Calculated properties

With scalar-relativistic PBE0, we obtain for a neutral F atom interacting with a neutral Pb atom in vacuum (lowest-energy state found, with respect to the isolated atoms) (remark: not checked against measurements; lacks spin-orbit coupling, which matters here) an interaction energy at a separation of 1.5 Å of 2.962 eV, an interaction energy at a separation of 1.6 Å of -0.513 eV and an interaction energy at a separation of 1.8 Å of -3.732 eV. With RPBE, we obtain for Ti2Rh (space group I4/mmm) an a-axis length of 3.091 angstrom and a c-axis length of 9.9307 angstrom. Experiment gives it a = 3.06, c = 9.81 Å (MoSi2 type, alloy with 30 at.% Rh).